First-principles data

Compound, Symmetry, System, Method, Remark, Maximum zone-center phonon frequency (no LO-TO splitting) [cm^-1]
half-Heusler HfPtGe, -, +2.4% uniaxial strain along [001], PET-OMAD-S (machine-learned potential), without LO-TO splitting, 182
2H-YCuO₂, P6₃/mmc, at 5 GPa, r2SCAN meta-GGA, without LO-TO splitting, 769
rhombohedral KAgCl₂ (potassium dichloroargentate), R3̄m, -, r2SCAN meta-GGA, without LO-TO splitting, 322
WPt3Cu2, P4/mmm, -, DFT (PBEsol), without LO-TO splitting, 233
Cr3Si-type Ti₃Pt, -, -2% biaxial strain in the (111) plane, PET-OMAD-S (machine-learned potential), without LO-TO splitting, 318
cubic Mg₂AlNbO₆, Fm3̄m, -, SevenNet-0 (machine-learned potential), without LO-TO splitting, 974
tetragonal LaTeF, P4/nmm, -, DFT (PBEsol), without LO-TO splitting, 262
orthorhombic SrO₃, Aea2, -, r²SCAN+D4, without LO-TO splitting, 920
trigonal ordered InP₀.₅As₀.₅, P3m1, "+2.4% biaxial strain in the (0001) plane, other dimensions held", r2SCAN meta-GGA, without LO-TO splitting, 313
trigonal SnCdS₂, P3̄m1, on the lattice of SnHgS2, r2SCAN meta-GGA, without LO-TO splitting, 336
cubic ZrRuRhGa, F4̄3m, -, PET-OMat-S (machine-learned potential), without LO-TO splitting, 207
tetragonal ordered Al₂Sn₀.₅Si₀.₅Te, I4̄, -, DFT (PBEsol), without LO-TO splitting, 425